Compound  Space group  System  Theory  Remark  K0 [GPa]
CrIr  P4/mmm, No. 123  -  MACE-MPA-0 (machine-learned potential)  -  245
Ca2Fe2Sn2C  C2/m, No. 12  -  PET-OMat-S (machine-learned potential)  -  61
PdB  I41/amd  -  MACE-MPA-0 (machine-learned potential)  doubtful: the cell is unstable against strain in DFT  212
L12 AgCu3  Pm-3m  -  PET-MAD-S 1.6 (machine-learned potential)  -  122
MnCo2Pt4Ni  P2/m  -  PET-OMat-S (machine-learned potential)  -  126
CaGdSeS  P4mm, No. 99  -  PBEsol  not the ground state  70
PdCoIn4  P4/mmm, No. 123  -  HSE06  -  91
SnCd6S3Se4  R3m  -  PET-OMAD-S (machine-learned potential)  -  69
Ni2CuGa  P4/mmm, No. 123  cell parameters taken from Ni2CuSn  PBEsol  -  94
Ag4CuCl5  R3m  -  MACE-MPA-0 (machine-learned potential)  -  31
Fe2PdNi6  C2/m, No. 12  -  EAM (force field)  -  155
Ti4CoNi3  P-1, No. 2  P-1 site ordering, fraction of unlike pairs = 50%  PET-OMat-S (machine-learned potential)  -  150